[r2SCAN+SOC] YTlGeCl6 (P312) (remark: doubtful): electron effective mass = 1.35 m_e
[GGA-PBEsol] Co1 Nb1 Si1 (F-43m): electron effective mass = 0.21 m_e
[GGA-PBEsol] B1 Cu2 Ga1 Se4 (I-4): electron effective mass = 0.10 m_e
[r2SCAN-L] Mg1 Se3 Zn2 (Cmc21): electron effective mass = 0.16 m_e
[GGA-PBEsol] CsN3 (R-3m): electron effective mass = 0.83 m_e
[r2SCAN+D3(BJ)] Bi1 Br2 S2 Sb1 (P-1): electron effective mass = 0.32 m_e
[mTASK] Ga2 N4 Zn1 Zr1 (I-4): electron effective mass = 0.39 m_e
[optB86b-vdW] TiAs2O6F2 (P-3m1) (remark: doubtful): electron effective mass = 0.96 m_e
[optB86b-vdW] Sb2S2Te (R-3m): electron effective mass = 0.14 m_e
[r²SCAN] Cu2 Fe1 S4 Si1 (I-42m) (remark: not the ground state): electron effective mass = 1.99 m_e
[EV93] Cd6 S5 Te1 (P3m1): electron effective mass = 0.17 m_e
[rVV10] Al1 Cl2 Cr1 O2 (Pmm2) (remark: doubtful: two programs disagree under rVV10): electron effective mass = 1.88 m_e
[r²SCAN] Mg1 O8 Sc4 Zn1 (R3m): electron effective mass = 1.06 m_e
[rVV10] Nb3 O10 V1 (Pm): electron effective mass = 2.12 m_e
[r²SCAN] Cd2 S1 Se2 Te1 Zn2 (P1): electron effective mass = 0.12 m_e
[optB88-vdW] C8 Si7 Sn1 (P-4m2) (remark: doubtful): electron effective mass = 0.37 m_e
[r2SCAN+D3(BJ)-ATM] O6 Sc1 Sr2 Ta1 (R-3): electron effective mass = 0.76 m_e
[HSE] Zn4SSeTe2 (I-42m): electron effective mass = 0.15 m_e
[MN15-L] Sn1 Sr1 Te2 (Cm): electron effective mass = 0.34 m_e
[PBEsol+D3(BJ)] Cs2Ca2SbBi (P4mm): electron effective mass = 0.20 m_e
[LDA] Ca1 N2 Sn1 (P4/nmm): electron effective mass = 0.23 m_e
[rev-vdW-DF2] Al3 Ga1 S1 Se2 Te1 (Pm) (remark: doubtful): electron effective mass = 0.41 m_e
[GGA-PBEsol] Ac1 Na1 Te2 (P63/mmc): electron effective mass = 0.45 m_e
[GGA-PBEsol] GaAlB2As3P (Pm) (remark: doubtful): electron effective mass = 0.35 m_e